According to rVV10, W2SeS2Te [Cm] (uniaxial ε_[001] = +1%, ε⊥ = 0) has a strain energy Es of 1.164 meV per atom and an applied uniaxial stress (σ > 0 for tension) of 1.724 GPa.
At the SevenNet-l3i5 (machine-learned potential) level, SnAu4Pd [C2/m] ((010) in-plane biaxial strain of +1.5%) (remark: without LO-TO splitting) shows a top zone-centre optical mode of 119 cm^-1.
At the HSE06 level, SnAgCuBaS3Se [P1] shows a volume of 25.8 Å3/atom.
At the LDA level, Ru6Mo2CrSi3 [Immm] shows an electronic density of states near the Fermi level (within about 0.4 eV) of 0.924 states/eV per atom, a spin polarization near EF of 15.84 % and a highest spin moment of any atom of 2.018 μ_B.
According to HSE06, RhMnTiSi [F-43m] has a conduction-band effective mass of 0.53 mₑ.
At the optB86b-vdW level, In3NAsSb [P3m1] (remark: doubtful: it includes the strain energy of another functional's geometry) shows a ΔEf of 0.17 eV/atom.
At the PET-OMAD-S (machine-learned potential) level, In5P3Sb2 [Imm2] shows a Hill-averaged shear modulus GH of 24.03 GPa, an E_Hill of 62.59 GPa, a polycrystalline Poisson's ratio ν (Hill average) of 0.302, a Vickers hardness predicted by an empirical model of 3.629 GPa, a longitudinal wave velocity of the polycrystalline aggregate of 4.010 km s⁻¹ and a transverse elastic wave velocity in the polycrystal of 2.135 km s⁻¹.
At the PBEsol level, Al4Pt2Co [R-3m] shows an electronic density of states near the Fermi level (within about 0.2 eV) of 0.184 states/eV per atom, a Hill-averaged shear modulus GH of 85.20 GPa, an E_Hill of 219.1 GPa, a second-order elastic constant C11 of 290.9 GPa, a second-order elastic constant C12 of 117.8 GPa and a second-order elastic constant C13 of 109.1 GPa.
According to r²SCAN, AlMo [P6_3/mmc] has an electronic density of states near the Fermi level (within about 0.2 eV) of 0.609 states/eV per atom, a mean magnitude of the group velocity on the Fermi surface of 6.259 10⁵ m/s, a Drude ħω_p (rms average over x, y and z) of 6.778 eV, an intraband plasma frequency ωp (E ∥ ab) of 6.527 eV, a Drude plasma energy ħω_p along the c axis of 7.255 eV and a direction-averaged resistivity scaling figure of merit (ρ0λ) of 7.240 10⁻¹⁶ Ω m².
According to HSE06, HgAsAlSeTe3 [P1] has a calculated direct gap Eg,dir of 1.697 eV.
According to PET-OMat-S (machine-learned potential), GaPdAl [P-6m2] has a lowest ω_opt(Γ) (< 0 if imaginary) of -28.56 cm^-1.
At the PBEsol+SOC level, Ru2YGeP [I4mm] shows a calculated Eg of 0.00 eV.